Relaxed structures from a DFT study of Si on Zn's site in MgZn7Se8 (F-43m)

They can include metastable forms and reference structures, such as a clean host or a free molecule. Learned potentials proposed many of the starting structures, and made any amorphous part.

A periodic cell (Mg4Se32SiZn27, charge +2), relaxed in r2SCAN:
64
Lattice="0 11.4043 0 -11.4043 0 0 0 0 11.4043" pbc="T T T"
Zn -2.836 2.826 0.013
Zn -8.578 8.566 0.012
Se -4.282 1.441 1.437
Se -7.165 4.239 1.43
Se -1.441 4.282 1.434
Se -9.963 7.12 1.439
Se -4.233 7.17 1.434
Se -7.124 9.962 1.433
Se -1.454 9.951 1.444
Se -9.945 1.46 1.456
Zn -2.832 0.01 2.824
Zn -5.783 2.813 2.81
Zn -0.019 2.83 2.831
Zn -8.589 5.62 2.811
Zn -2.812 5.78 2.811
Zn -11.394 8.574 2.824
Zn -5.626 8.592 2.811
Zn -8.573 11.387 2.829
Se -7.17 1.439 4.232
Se -9.966 4.235 4.231
Se -1.436 7.173 4.229
Se -4.232 9.968 4.23
Se -1.445 1.442 4.277
Se -4.354 4.364 4.348
Se -9.96 9.96 4.274
Se -7.037 7.054 4.351
Zn -8.593 2.812 5.624
Zn -2.815 8.589 5.623
Mg -5.697 0.003 5.693
Mg -11.402 5.706 5.693
Si -5.706 5.698 5.697
Zn -0.006 11.396 5.69
Zn -2.812 2.813 5.782
Zn -8.591 8.591 5.78
Se -7.045 4.359 7.048
Se -4.357 7.047 7.035
Se -9.965 1.436 7.116
Se -1.44 9.963 7.116
Se -4.236 1.439 7.165
Se -1.433 4.24 7.162
Se -9.965 7.167 7.165
Se -7.162 9.97 7.159
Zn -8.577 0.001 8.568
Zn -11.397 2.824 8.569
Zn -5.626 2.808 8.594
Zn -2.811 5.62 8.59
Zn -8.595 5.777 8.594
Zn -5.783 8.593 8.59
Zn -0.019 8.567 8.568
Zn -2.837 11.382 8.567
Se -1.463 1.454 9.941
Se -9.95 9.941 9.943
Se -7.125 1.434 9.958
Se -4.235 4.235 9.963
Se -9.968 4.278 9.959
Se -1.442 7.125 9.957
Se -7.167 7.168 9.962
Se -4.281 9.963 9.958
Mg -11.4 0.005 11.397
Zn -8.572 2.83 11.388
Mg -5.698 5.707 11.399
Zn -0.006 5.705 11.4
Zn -2.834 8.571 11.387
Zn -5.7 11.398 11.403

A periodic cell (Mg4Se32SiZn27), relaxed in r2SCAN:
64
Lattice="0 11.4043 0 -11.4043 0 0 0 0 11.4043" pbc="T T T"
Zn -2.83 2.826 0.02
Mg -5.702 5.701 0.014
Zn -2.865 8.537 0.035
Zn -8.578 8.575 0.02
Mg -0.001 11.402 0.006
Se -4.261 1.39 1.412
Se -9.932 1.472 1.432
Se -1.392 4.277 1.401
Se -10.013 7.142 1.412
Se -7.127 10.012 1.401
Se -7.167 4.237 1.465
Se -4.255 7.147 1.496
Se -1.463 9.941 1.469
Zn -5.73 2.767 2.804
Zn -0.011 2.82 2.835
Zn -8.636 5.673 2.804
Zn -2.838 5.658 2.849
Zn -5.746 8.565 2.846
Zn -8.584 11.392 2.836
Zn -0.031 8.541 2.875
Zn -2.863 11.374 2.875
Se -7.179 1.432 4.239
Se -4.176 4.062 4.178
Se -9.972 4.225 4.239
Se -7.342 7.228 4.177
Se -1.404 1.393 4.272
Se -1.488 7.149 4.265
Se -4.255 9.915 4.263
Se -10.012 9.998 4.272
Si -5.53 5.874 5.542
Zn -11.374 0.03 5.709
Zn -2.803 2.772 5.734
Zn -8.52 2.884 5.679
Mg -0.005 5.7 5.708
Zn -8.631 8.601 5.733
Mg -5.703 11.398 5.707
Zn -2.835 8.569 5.755
Se -7.033 4.371 7.041
Se -9.938 1.465 7.118
Se -1.391 10.013 7.137
Se -4.234 1.433 7.181
Se -1.464 4.241 7.172
Se -9.97 7.169 7.182
Se -7.162 9.94 7.172
Se -4.169 7.236 7.355
Zn -8.536 0.028 8.545
Zn -11.375 2.868 8.545
Zn -5.67 2.885 8.527
Zn -8.518 5.734 8.529
Zn -2.798 5.677 8.648
Zn -5.726 8.606 8.65
Zn -0.004 8.577 8.585
Zn -2.827 11.4 8.586
Se -7.108 1.466 9.944
Se -1.427 1.476 9.94
Se -9.939 4.296 9.944
Se -9.928 9.977 9.939
Se -4.233 4.227 9.98
Se -1.4 7.144 10.017
Se -7.176 7.17 9.981
Se -4.258 10.003 10.019
Zn -5.7 0.03 11.38
Zn -8.541 2.863 11.377
Zn -11.374 5.704 11.38

A periodic cell (Mg4Se32SiZn27, charge +1, net moment 1 μB), relaxed in r2SCAN:
64
Lattice="0 11.4043 0 -11.4043 0 0 0 0 11.4043" pbc="T T T"
Zn -2.848 2.833 0.002
Zn -8.57 8.553 -0.001
Zn -2.852 8.55 0.005
Se -4.275 1.416 1.423
Se -9.948 1.456 1.449
Se -7.163 4.241 1.441
Se -1.429 4.27 1.419
Se -9.987 7.13 1.421
Se -1.458 9.946 1.448
Se -7.133 9.974 1.417
Se -4.251 7.154 1.455
Zn -5.75 2.804 2.809
Zn -0.012 2.833 2.839
Zn -8.602 5.655 2.807
Zn -2.837 5.718 2.826
Zn -5.687 8.567 2.827
Zn -0.016 8.551 2.842
Zn -8.57 11.392 2.838
Zn -2.853 11.388 2.843
Se -7.169 1.437 4.235
Se -9.966 4.235 4.236
Se -1.466 7.152 4.242
Se -4.252 9.938 4.242
Se -1.431 1.416 4.264
Se -4.273 4.225 4.266
Se -7.18 7.13 4.263
Se -9.989 9.973 4.263
Zn -8.58 2.823 5.651
Zn -2.816 2.802 5.739
Si -5.673 5.731 5.663
Mg -0.005 5.701 5.694
Zn -8.602 8.587 5.736
Zn -2.836 8.567 5.678
Mg -5.703 11.399 5.694
Zn -0.003 11.401 5.691
Se -9.97 1.432 7.119
Se -7.087 4.316 7.079
Se -1.428 9.974 7.123
Se -4.245 1.438 7.158
Se -1.452 4.241 7.152
Se -4.273 7.129 7.17
Se -9.964 7.158 7.157
Se -7.161 9.951 7.151
Zn -5.657 2.822 8.572
Zn -0.003 2.841 8.551
Zn -8.58 5.743 8.57
Zn -2.816 5.655 8.593
Zn -5.748 8.586 8.592
Zn -0.008 8.554 8.559
Zn -8.56 11.399 8.55
Zn -2.849 11.392 8.56
Se -1.459 1.455 9.938
Se -9.947 9.945 9.937
Se -7.13 1.434 9.96
Se -4.244 4.235 9.956
Se -9.97 4.273 9.959
Se -1.428 7.129 9.979
Se -7.167 7.157 9.955
Se -4.274 9.973 9.979
Zn -5.703 -0.001 11.397
Mg 0 -0.001 11.395
Zn -8.562 2.842 11.396
Mg -5.702 5.701 11.4
Zn 0 5.701 11.397

A periodic cell (Mg4Se32SiZn27, charge +2), relaxed in r2SCAN with forces of up to 0.11 eV/Å left:
64
Lattice="0 11.4043 0 -11.4043 0 0 0 0 11.4043" pbc="T T T"
Se -4.301 1.418 1.42
Se -9.982 7.147 1.416
Se -1.464 9.927 1.439
Se -7.156 9.989 1.42
Se -10.028 1.542 1.538
Se -7.162 4.243 1.451
Se -1.346 4.193 1.503
Se -4.23 7.139 1.46
Zn -5.72 2.845 2.835
Si -0.013 2.845 2.845
Zn -8.528 5.742 2.767
Zn -5.72 8.536 2.837
Zn -0.024 8.545 2.84
Zn -2.894 11.355 2.763
Zn -2.897 5.736 2.937
Zn -8.525 11.352 2.931
Se -10.028 4.152 4.146
Se -7.162 1.462 4.233
Se -1.349 1.507 4.188
Se -1.463 7.173 4.244
Se -4.238 9.947 4.224
Se -4.307 4.267 4.269
Se -7.156 7.107 4.267
Se -9.988 9.95 4.272
Zn -8.527 2.762 5.749
Zn -2.895 2.929 5.74
Zn -5.731 5.703 5.71
Mg -0.043 5.712 5.705
Zn -8.552 8.532 5.722
Zn -2.882 8.546 5.71
Zn -11.336 11.356 5.739
Mg -5.697 11.397 5.697
Se -9.989 1.418 7.142
Se -4.232 1.461 7.144
Se -7.154 4.266 7.108
Se -9.958 7.143 7.143
Se -4.295 7.117 7.12
Se -7.165 9.944 7.146
Se -1.434 9.983 7.106
Se -1.461 4.248 7.166
Zn -0.026 2.844 8.547
Zn -8.55 5.718 8.535
Zn -5.725 8.541 8.538
Zn -0.013 8.531 8.548
Zn -2.878 11.377 8.547
Zn -5.718 2.841 8.55
Zn -2.881 5.697 8.551
Zn -8.55 11.373 8.554
Se -1.467 1.445 9.922
Se -9.985 4.274 9.946
Se -7.166 7.153 9.936
Se -9.958 9.946 9.942
Se -7.157 1.421 9.989
Se -4.235 4.223 9.953
Se -1.435 7.096 9.988
Se -4.296 9.964 9.969
Zn -2.894 2.758 11.363
Zn -8.528 2.925 11.357
Zn -11.331 5.732 11.365
Mg -5.696 5.705 11.388
Zn -2.873 8.536 11.386
Zn -8.549 8.554 11.374
Zn -5.724 11.383 11.388
Mg -0.042 11.385 11.378

A periodic cell (Mg4Se32SiZn27), relaxed in r2SCAN:
64
Lattice="0 11.4043 0 -11.4043 0 0 0 0 11.4043" pbc="T T T"
Mg -0.009 0.018 0.005
Mg -5.693 5.712 0.003
Zn -2.838 8.546 0.016
Zn -8.575 8.556 0.027
Zn -5.72 11.402 0.003
Se -4.302 1.432 1.425
Se -1.44 4.302 1.435
Se -7.134 9.986 1.441
Se -9.895 1.48 1.505
Se -7.152 4.273 1.466
Se -9.952 7.108 1.453
Se -4.23 7.161 1.475
Se -1.44 9.914 1.476
Si -0.854 1.981 1.972
Zn -5.739 2.843 2.844
Zn -2.874 5.732 2.927
Zn -11.397 8.514 2.855
Zn -5.724 8.531 2.861
Zn -8.517 11.382 2.931
Zn -2.878 11.369 2.857
Zn -8.592 5.633 2.953
Se -10.018 4.154 4.158
Se -7.152 1.472 4.278
Se -1.405 1.451 4.289
Se -4.304 4.283 4.282
Se -7.131 7.125 4.292
Se -1.437 7.155 4.276
Se -4.247 9.918 4.252
Se -9.97 9.955 4.289
Zn -8.601 2.949 5.648
Mg -11.303 5.658 5.648
Mg -5.689 0.003 5.706
Zn -2.866 2.926 5.729
Zn -5.707 5.727 5.732
Zn -8.527 8.55 5.734
Zn -2.828 8.55 5.721
Zn -11.335 11.394 5.731
Se -9.946 1.448 7.121
Se -4.233 1.479 7.149
Se -7.138 4.298 7.128
Se -1.43 4.281 7.145
Se -4.267 7.15 7.145
Se -1.405 9.994 7.123
Se -9.934 7.163 7.168
Se -7.148 9.964 7.183
Zn -2.843 0.015 8.531
Zn -5.729 2.859 8.531
Zn 0 2.853 8.516
Zn -2.827 5.715 8.542
Zn -8.562 0.012 8.566
Zn -8.537 5.726 8.57
Zn -11.391 8.55 8.556
Zn -5.692 8.575 8.582
Se -1.457 1.479 9.904
Se -4.257 4.26 9.909
Se -7.13 1.435 9.984
Se -9.977 4.279 9.972
Se -1.415 7.13 9.986
Se -7.157 7.188 9.967
Se -9.95 9.954 9.956
Se -4.25 9.999 9.991
Zn -8.525 2.901 11.403
Zn -2.894 2.858 11.361
Zn -11.357 5.726 11.402

A periodic cell (Mg4Se32SiZn27, charge +1, atomic moments summing to 0.6 μB), relaxed in r2SCAN with forces of up to 0.11 eV/Å left:
64
Lattice="0 11.4043 0 -11.4043 0 0 0 0 11.4043" pbc="T T T"
Se -4.297 1.421 1.415
Se -1.513 4.299 1.382
Se -9.99 7.118 1.421
Se -4.26 7.171 1.444
Se -1.454 9.934 1.442
Se -7.143 9.97 1.417
Se -9.944 1.446 1.495
Se -7.165 4.241 1.454
Zn -5.717 2.839 2.845
Si -11.402 2.895 2.816
Zn -8.537 5.719 2.825
Zn -0.019 8.535 2.844
Zn -5.704 8.561 2.841
Zn -2.873 11.378 2.793
Zn -2.913 5.74 2.874
Zn -8.524 11.348 2.9
Se -7.16 1.449 4.244
Se -1.385 1.453 4.237
Se -1.466 7.15 4.239
Se -4.232 9.952 4.236
Se -9.929 4.209 4.267
Se -4.296 4.273 4.266
Se -7.131 7.128 4.269
Se -9.985 9.95 4.273
Zn -2.873 2.896 5.715
Zn -5.712 5.705 5.707
Mg -0.016 5.721 5.719
Zn -8.547 8.544 5.715
Zn -2.857 8.549 5.698
Zn -11.359 11.372 5.723
Mg -5.691 11.396 5.699
Zn -8.511 2.796 5.76
Se -9.981 1.415 7.144
Se -4.235 1.46 7.145
Se -7.133 4.28 7.132
Se -4.281 7.131 7.117
Se -1.429 9.981 7.114
Se -1.454 4.248 7.16
Se -9.945 7.157 7.16
Se -7.158 9.947 7.153
Zn -5.703 2.85 8.545
Zn -2.861 5.705 8.545
Zn -5.713 8.546 8.548
Zn -11.401 8.559 8.549
Zn -2.863 11.393 8.542
Zn -0.017 2.842 8.553
Zn -8.557 5.705 8.559
Zn -8.55 11.382 8.561
Se -1.468 1.449 9.937
Se -4.26 4.253 9.926
Se -7.166 7.157 9.943
Se -7.136 1.426 9.975
Se -9.992 4.273 9.97
Se -1.434 7.136 9.961
Se -9.947 9.943 9.953
Se -4.285 9.977 9.964
Zn -2.917 2.811 11.346
Zn -8.543 2.88 11.378
Zn -11.403 5.721 11.374
Mg -5.708 5.703 11.396
Zn -8.561 8.537 11.397
Zn -2.867 8.551 11.387
Zn -5.721 11.386 11.392
Mg -0.02 11.39 11.384

A periodic cell (Mg4Se32SiZn27), relaxed in r2SCAN:
64
Lattice="0 11.4043 0 -11.4043 0 0 0 0 11.4043" pbc="T T T"
Mg -5.722 5.679 0.012
Zn -8.593 8.492 0.029
Se -1.756 4.417 1.284
Se -9.827 1.27 1.428
Se -4.321 1.395 1.424
Se -10.027 7.06 1.445
Se -4.313 7.207 1.45
Se -7.13 9.922 1.417
Se -7.181 4.215 1.476
Se -1.475 9.913 1.452
Si -11.283 3.011 2.646
Zn -2.824 0.02 2.824
Zn -5.734 2.814 2.869
Zn -8.557 5.677 2.887
Zn -2.989 5.758 2.876
Zn -0.032 8.516 2.857
Zn -5.709 8.578 2.876
Zn -8.499 11.289 2.901
Se -1.333 1.501 4.185
Se -4.213 9.968 4.233
Se -7.168 1.415 4.275
Se -4.32 4.257 4.291
Se -7.127 7.127 4.284
Se -1.492 7.131 4.252
Se -9.988 9.923 4.29
Se -9.853 4.231 4.399
Zn -11.387 0.008 5.667
Zn -2.825 2.859 5.667
Zn -5.734 5.684 5.724
Mg -0.018 5.697 5.729
Zn -8.56 8.515 5.733
Zn -2.875 8.545 5.706
Mg -5.685 11.376 5.72
Zn -8.511 2.778 5.806
Se -4.21 1.452 7.128
Se -4.299 7.123 7.12
Se -1.428 9.994 7.085
Se -10 1.39 7.166
Se -1.468 4.225 7.174
Se -7.137 4.268 7.164
Se -9.955 7.137 7.185
Se -7.169 9.928 7.168
Zn -5.706 2.818 8.514
Zn -2.884 5.692 8.541
Zn -0.023 8.558 8.52
Zn -2.858 11.384 8.54
Zn -0.028 2.827 8.581
Zn -8.595 5.661 8.597
Zn -5.731 8.523 8.564
Zn -8.564 11.363 8.578
Se -4.312 4.239 9.889
Se -1.456 7.148 9.933
Se -9.953 9.892 9.942
Se -7.12 1.404 9.955
Se -1.49 1.437 9.968
Se -10.021 4.241 10.028
Se -7.19 7.135 9.955
Se -4.297 9.973 9.957
Zn -2.984 2.82 11.341
Zn -8.539 2.806 11.402
Zn -0.109 5.687 11.399
Zn -2.886 8.543 11.384
Mg -0.012 11.349 11.387
Zn -5.734 11.367 11.401

A periodic cell (Mg4Se32SiZn27), relaxed in r2SCAN:
64
Lattice="0 11.4043 0 -11.4043 0 0 0 0 11.4043" pbc="T T T"
Mg -0.055 0.017 0.004
Zn -2.817 2.955 0.04
Zn -0.115 5.66 0.042
Se -4.271 1.445 1.397
Se -9.933 1.48 1.442
Se -10.005 7.121 1.398
Se -4.246 7.17 1.44
Se -7.107 9.96 1.399
Se -1.379 4.22 1.482
Se -7.131 4.252 1.45
Se -1.469 9.931 1.455
Zn -2.817 5.661 2.747
Zn -8.532 5.733 2.779
Zn -5.693 8.538 2.845
Zn -8.514 11.35 2.835
Zn -2.881 11.394 2.798
Zn -5.665 2.849 2.853
Zn -0.015 8.517 2.851
Si -10.492 1.934 3.768
Se -7.14 1.473 4.23
Se -1.464 1.456 4.246
Se -9.933 4.26 4.222
Se -1.492 7.151 4.219
Se -4.249 9.959 4.229
Se -4.271 4.305 4.257
Se -7.141 7.129 4.264
Se -9.986 9.94 4.263
Mg -5.705 0.001 5.701
Zn -2.881 2.904 5.712
Zn -5.697 5.71 5.676
Mg -0.055 5.698 5.685
Zn -8.575 8.524 5.709
Zn -2.858 8.555 5.676
Zn -0.02 11.387 5.719
Zn -8.514 2.867 5.757
Se -4.249 1.473 7.147
Se -7.107 4.303 7.146
Se -4.293 7.151 7.107
Se -7.193 9.957 7.149
Se -1.444 9.975 7.131
Se -9.986 1.439 7.165
Se -1.469 4.248 7.175
Se -9.981 7.148 7.15
Zn -2.878 5.727 8.544
Zn -5.727 8.57 8.537
Zn -2.859 0.026 8.552
Zn -5.693 2.858 8.568
Zn -0.014 2.851 8.589
Zn -8.584 5.708 8.557
Zn -0.027 8.544 8.563
Zn -8.575 11.399 8.582
Se -4.246 4.262 9.936
Se -7.183 7.179 9.927
Se -7.141 1.439 9.978
Se -1.492 1.482 9.955
Se -10.005 4.304 9.986
Se -1.45 7.134 9.972
Se -9.981 9.957 9.959
Se -4.293 10 9.956
Zn -5.698 0.026 11.398
Zn -8.532 2.923 11.373
Mg -5.702 5.73 11.376
Zn -8.584 8.549 11.398
Zn -2.878 8.563 11.379

A periodic cell (Mg8Se64SiZn55, charge +2), relaxed in r2SCAN:
128
Lattice="-11.4043 0 11.4043 0 11.4043 11.4043 -11.4043 11.4043 0" pbc="T T T"
Mg -5.703 5.696 0.008
Zn -8.554 5.697 2.858
Zn -5.695 8.554 2.862
Zn -8.503 11.35 2.947
Si -11.403 14.255 2.854
Zn -2.892 5.76 2.95
Se -12.743 12.909 4.201
Se -4.294 4.278 4.278
Se -7.124 7.126 4.273
Se -9.974 9.947 4.282
Mg -5.701 0.006 5.698
Zn -8.553 2.858 5.696
Mg -11.394 5.695 5.698
Zn -5.718 5.724 5.725
Mg -0.035 5.727 5.729
Zn -14.244 8.546 5.698
Zn -8.527 8.531 5.727
Zn -2.859 8.573 5.721
Mg -5.678 11.39 5.718
Zn -2.892 2.952 5.759
Zn -11.309 11.358 5.755
Zn -8.506 14.17 5.767
Se -7.125 4.27 7.129
Se -4.269 7.13 7.132
Se -12.825 9.996 7.116
Se -15.624 12.864 7.145
Se -9.95 7.159 7.161
Se -7.153 9.946 7.163
Se -9.973 12.828 7.164
Se -12.845 15.654 7.186
Zn -14.244 5.701 8.544
Zn -8.526 5.728 8.531
Zn -2.857 11.391 8.54
Zn -5.694 2.862 8.552
Zn -2.859 5.72 8.572
Zn -17.104 8.557 8.556
Zn -11.392 8.556 8.554
Zn -5.696 8.555 8.556
Zn 0.002 8.556 8.556
Zn -14.247 11.415 8.567
Zn -8.527 11.383 8.579
Zn -5.693 14.246 8.559
Zn -11.405 14.261 8.6
Zn -8.555 17.111 8.571
Se -9.977 4.281 9.95
Se -7.152 7.16 9.95
Se -9.948 9.947 9.95
Se -15.64 15.643 9.947
Se -12.826 7.117 9.995
Se -15.676 9.982 9.982
Se -4.269 9.977 9.979
Se -18.542 12.833 9.995
Se -7.124 12.836 9.984
Se -12.861 12.861 9.958
Se -9.969 15.682 9.989
Se -12.819 18.531 9.983
Zn -8.503 2.947 11.347
Mg -5.68 5.714 11.394
Zn -11.312 5.756 11.358
Zn -2.858 8.54 11.392
Zn -14.247 8.569 11.413
Zn -8.526 8.579 11.383
Zn -17.092 11.414 11.413
Mg -11.395 11.41 11.413
Zn -5.717 11.385 11.386
Mg -0.035 11.381 11.383
Zn -2.888 14.163 11.356
Zn -14.246 14.265 11.412
Zn -8.554 14.252 11.415
Zn -11.404 17.103 11.413
Zn -8.554 19.948 11.408
Se -9.976 7.161 12.83
Se -18.545 9.994 12.836
Se -7.125 9.981 12.839
Se -15.67 12.831 12.833
Se -4.294 12.83 12.83
Se -12.824 15.679 12.835
Se -9.97 18.527 12.833
Se -12.742 4.197 12.913
Se -15.626 7.146 12.865
Se -12.863 9.955 12.864
Se -21.421 12.944 12.944
Se -9.942 12.865 12.867
Se -18.547 15.645 12.873
Se -7.161 15.649 12.864
Se -15.641 18.566 12.869
Se -12.846 21.329 12.86
Zn -8.505 5.768 14.169
Zn -5.693 8.559 14.247
Zn -2.889 11.355 14.16
Zn -11.405 8.6 14.261
Zn -14.246 11.413 14.264
Zn -8.553 11.416 14.253
Zn -17.061 14.259 14.259
Zn -11.398 14.258 14.257
Zn -5.737 14.257 14.257
Zn -14.245 17.106 14.25
Zn -11.405 19.918 14.256
Se -15.639 9.946 15.644
Se -21.422 15.57 15.571
Se -9.94 15.646 15.648
Se -15.621 21.369 15.649
Se -12.846 7.183 15.656
Se -9.969 9.987 15.684
Se -12.823 12.832 15.682
Se -18.545 12.869 15.65
Se -7.159 12.862 15.652
Se -15.667 15.683 15.684
Se -18.54 18.522 15.684
Se -12.86 18.558 15.653
Zn -8.554 8.571 17.109
Zn -11.403 11.413 17.104
Zn -14.245 14.251 17.104
Zn -17.089 17.104 17.103
Se -12.819 9.98 18.534
Se -9.97 12.831 18.529
Se -18.542 15.681 18.524
Se -15.674 18.534 18.534
Se -15.639 12.868 18.568
Se -12.862 15.651 18.561
Se -21.338 18.558 18.558
Se -18.557 21.355 18.566
Zn -8.553 11.41 19.947
Zn -11.405 14.255 19.918
Se -12.846 12.859 21.332
Se -15.622 15.648 21.368
Se -18.556 18.565 21.356
Se -21.338 21.361 21.361

A periodic cell (Mg8Se64SiZn55), relaxed in r2SCAN:
128
Lattice="-11.4043 0 11.4043 0 11.4043 11.4043 -11.4043 11.4043 0" pbc="T T T"
Mg -5.705 5.707 0.001
Si -0.852 1.973 1.983
Zn -8.552 5.702 2.853
Zn -2.86 5.735 2.915
Zn -8.514 11.402 2.91
Se -4.292 4.275 4.277
Se -7.126 7.13 4.276
Se -9.974 9.968 4.278
Se -12.847 12.828 4.299
Zn -8.551 2.853 5.703
Zn -2.859 2.92 5.738
Mg -11.4 5.7 5.704
Zn -5.71 5.715 5.717
Zn -8.543 8.549 5.717
Zn -14.254 8.555 5.706
Mg -17.107 11.406 5.709
Zn -11.347 11.402 5.733
Mg -5.7 11.403 5.702
Se -7.126 4.271 7.135
Se -4.272 7.13 7.134
Se -12.825 9.988 7.124
Se -9.96 12.853 7.126
Se -9.948 7.16 7.165
Se -7.157 9.947 7.168
Se -15.634 12.869 7.154
Se -12.835 15.674 7.161
Zn -8.561 11.41 8.549
Zn -11.402 14.257 8.549
Zn -5.723 14.257 8.533
Zn -14.256 5.709 8.553
Zn -8.544 5.712 8.554
Zn -17.106 8.562 8.561
Zn -11.404 8.559 8.56
Zn -5.703 8.553 8.559
Zn -19.963 11.407 8.566
Zn -14.247 11.415 8.558
Zn -17.098 14.255 8.559
Zn -14.246 17.108 8.552
Se -9.943 9.944 9.949
Se -15.64 15.648 9.945
Se -9.974 4.273 9.969
Se -12.826 7.12 9.992
Se -7.157 7.159 9.954
Se -15.671 9.984 9.983
Se -4.273 9.974 9.98
Se -18.531 12.834 9.99
Se -7.135 12.83 9.974
Se -12.856 12.865 9.951
Se -9.974 15.684 9.975
Se -12.825 18.53 9.977
Zn -8.508 2.911 11.399
Zn -11.345 5.732 11.4
Zn -8.557 8.547 11.413
Zn -19.965 8.569 11.406
Zn -14.249 8.562 11.413
Zn -17.098 11.412 11.413
Mg -11.402 11.402 11.407
Zn -5.724 11.392 11.39
Mg -0.029 11.416 11.417
Zn -14.251 14.258 11.406
Zn -8.559 14.258 11.402
Mg -17.102 17.101 11.409
Zn -11.402 17.105 11.404
Zn -14.261 19.937 11.4
Se -12.828 4.289 12.84
Se -18.534 9.987 12.838
Se -7.133 9.973 12.832
Se -15.67 12.83 12.835
Se -4.306 12.823 12.823
Se -12.829 15.681 12.835
Se -9.971 18.53 12.831
Se -9.958 7.124 12.853
Se -15.636 7.152 12.867
Se -12.858 9.946 12.87
Se -21.301 12.894 12.885
Se -9.946 12.863 12.864
Se -18.553 15.669 12.886
Se -7.164 15.651 12.861
Se -15.65 18.56 12.867
Se -12.867 21.306 12.871
Zn -2.892 11.357 14.245
Zn -5.724 14.248 14.248
Zn -11.401 8.546 14.258
Zn -5.721 8.534 14.256
Zn -17.099 8.558 14.256
Zn -14.251 11.404 14.26
Zn -8.558 11.403 14.257
Zn -17.107 14.254 14.256
Zn -11.403 14.256 14.256
Zn -14.258 17.106 14.261
Zn -11.403 19.934 14.262
Zn -20.011 17.042 14.352
Se -21.44 15.548 15.545
Se -9.943 15.648 15.65
Se -12.837 7.155 15.675
Se -15.641 9.941 15.652
Se -9.975 9.973 15.685
Se -12.828 12.832 15.685
Se -18.555 12.881 15.672
Se -7.162 12.859 15.653
Se -15.682 15.683 15.685
Se -18.538 18.53 15.689
Se -12.864 18.56 15.659
Se -15.67 21.328 15.655
Zn -20.013 14.352 17.04
Zn -14.245 8.548 17.109
Zn -11.402 11.403 17.105
Zn -14.259 14.26 17.105
Mg -22.714 17.051 17.053
Zn -17.113 17.116 17.115
Zn -19.95 19.955 17.118
Se -12.828 9.974 18.532
Se -9.972 12.829 18.531
Se -18.539 15.687 18.53
Se -15.676 18.542 18.541
Se -15.652 12.865 18.562
Se -12.867 15.656 18.563
Se -21.35 18.567 18.565
Se -18.565 21.36 18.579
Zn -14.265 11.398 19.938
Zn -11.404 14.261 19.932
Zn -19.95 17.12 19.953
Zn -22.802 19.957 19.955
Se -12.865 12.867 21.308
Se -15.669 15.655 21.33
Se -18.565 18.579 21.361
Se -21.366 21.362 21.361
Zn -14.292 14.251 22.762
